amorphous SiO₂ surface bearing 4.1 OH groups per nm², reaction O-H* + Mo(NtBu)2(NMe2)2 → O-Mo(NtBu)2(NMe2)* + HNMe2 (Mo(NtBu)2(NMe2)2 = bis(tert-butylimido)bis(dimethylamido)molybdenum) at a full inhibitor layer of acetic acid (bound by AcOH + OH* → C2H3O2* + H2O; 3.4 per nm²), less one molecule per cell,, slab cell with a surface area of 1.45 nm² / rev-vdW-DF2//r2SCAN+rVV10 (remark: not checked against measurements; an unconfirmed saddle; one patch of a glass that a learned potential made; the slab has a lower form) / TS energy relative to separated reactants: -0.76 eV / ETS − EIS, with the adsorbed state as initial state (IS): 0.05 eV
bare ruthenium(0001), reaction [C5H14NSi]* + Hf(OiPr)4 → OiPr* + [C5H14NSi]Hf(OiPr)3* (Hf(OiPr)4 = tetraisopropoxohafnium) at a full inhibitor layer of (dimethylamino)trimethylsilane (bound by SiMe3(NMe2) → SiC5H14N* + ½ H2; 1.9 per nm²), slab cell with a surface area of 1.57 nm² / rev-vdW-DF2//r2SCAN+rVV10 (remark: not checked against measurements; an unconfirmed saddle) / TS energy relative to separated reactants: 1.60 eV / ETS − EIS, with the adsorbed state as initial state (IS): 1.80 eV
bare tungsten(110), reaction MoCp2H2 → MoH(C5H5)2* + H* (MoCp2H2 = bis(cyclopentadienyl)dihydridomolybdenum) at a full inhibitor layer of acetylacetone (enol) (bound by Hacac → C5H7O2* + ½ H2; 2.7 per nm²), slab cell with a surface area of 1.48 nm² / optB88-vdW//r2SCAN+rVV10 (remark: not checked against measurements; a higher saddle may lie on the way; from a constrained structure, not a true saddle; other bonds change too; the inhibitors move aside, over an unknown barrier; the top may be a constrained point on the way into the layer) / TS energy relative to separated reactants: 2.39 eV / shift of the transition-state energy by the inhibitor, inhibited less uninhibited surface, each at its best site: 6.65 eV